DFT results

r²SCAN molecular dynamics run on bare TiN(100), one impact of a neutral 35 eV Ar atom, incident along the normal, on a line that passes 1.08 Å from N at the top and 1.12 Å from Ti 0.2 Å below the top, slab at 0 K, depths below the host's highest atom, negative above it (remark: one trajectory, not a mean) finished: kinetic energy of the target slab 220.6 fs into the simulation = 11.28 eV, kinetic energy of the target slab 428.4 fs into the simulation = 7.58 eV
r²SCAN molecular dynamics run on hydroxylated α-cristobalite SiO2(101) surface (4.9 ≡Si–OH per nm²) with HCl added at 2.5 per nm², one impact of a neutral 25 eV Ar atom, incident along the normal, aimed at a point 0.1 Å from the highest Si atom, on a line that passes 1.16 Å from H 0.5 Å above the top and 0.81 Å from O 0.1 Å below the top, slab at 0 K, depths below the host's highest atom, negative above it (remark: the total energy wasn't well conserved; one trajectory, not a mean) finished: kinetic energy of the target slab 346 fs into the simulation = 4.66 eV, kinetic energy of the target slab 508 fs into the simulation = 2.73 eV
r²SCAN molecular dynamics run on pristine (100) facet of MgO, one impact of a neutral 25 eV Ar atom, incident along the normal, aimed at a point 0.1 Å from the highest Mg atom, on a line that passes 0.10 Å from Mg at the top and 0.09 Å from O 2.1 Å below the top, slab at 0 K, depths below the host's highest atom, negative above it (remark: the total energy wasn't well conserved; one trajectory, not a mean) finished: kinetic energy of the target slab 1.2 fs into the simulation = 0.00 eV, kinetic energy of the target slab 7.1 fs into the simulation = 0.00 eV, kinetic energy of the target slab 13 fs into the simulation = 0.00 eV, kinetic energy of the target slab 18.9 fs into the simulation = 0.01 eV, kinetic energy of the target slab 25.3 fs into the simulation = 1.69 eV, kinetic energy of the target slab 26.8 fs into the simulation = 4.22 eV
r²SCAN molecular dynamics run on Cl-passivated 2×1 Ge(100) surface with each dimer atom capped by a single Cl, one impact of a neutral 25 eV Ar atom, impinging along the normal 0.1 Å from the top atom (Cl), path 0.10 Å from Cl raised 2.0 Å above the top and 0.69 Å from Ge at the top, 0 K substrate, depth positive below the host's top atom, negative above (remark: one trajectory, not a mean) finished: kinetic energy of the target slab 1.2 fs into the simulation = 0.00 eV, kinetic energy of the target slab 7.1 fs into the simulation = 0.00 eV, kinetic energy of the target slab 13 fs into the simulation = 0.01 eV, kinetic energy of the target slab 19.3 fs into the simulation = 0.57 eV, kinetic energy of the target slab 25.9 fs into the simulation = 6.90 eV, kinetic energy of the target slab 40.2 fs into the simulation = 20.02 eV
r²SCAN molecular dynamics run on uncovered (-111) face of HfO2 in the monoclinic phase, one impact of a neutral 50 eV Ar atom, θ = 30°, impact parameters 1.97 Å to O at 1.0 Å below the top and 0.48 Å to Hf at 1.5 Å below the top, T = 0 K, depth z positive into the slab from the highest host atom, z < 0 above it (remark: one trajectory, not a mean) finished: kinetic energy of the target slab 0.8 fs into the simulation = 0.00 eV, kinetic energy of the target slab 5 fs into the simulation = 0.00 eV, kinetic energy of the target slab 9.2 fs into the simulation = 0.00 eV, kinetic energy of the target slab 13.4 fs into the simulation = 0.00 eV, kinetic energy of the target slab 17.6 fs into the simulation = 0.03 eV, kinetic energy of the target slab 21.9 fs into the simulation = 0.23 eV
r²SCAN molecular dynamics run on bare amorphous Al2O3, one impact of a neutral 25 eV Ar atom, normal incidence, impact parameters 0.83 Å to O (1.5 Å deep) and 1.21 Å to Al (1.9 Å deep), slab at 0 K, depth measured from the topmost host atom, positive inward (remark: one trajectory, not a mean; a learned potential made the glass) finished: kinetic energy of the target slab 48.3 fs into the simulation = 12.34 eV, kinetic energy of the target slab 86.6 fs into the simulation = 8.26 eV, kinetic energy of the target slab 136.4 fs into the simulation = 9.21 eV, kinetic energy of the target slab 154.8 fs into the simulation = 8.80 eV, kinetic energy of the target slab 173.2 fs into the simulation = 8.15 eV, kinetic energy of the target slab 206.9 fs into the simulation = 7.88 eV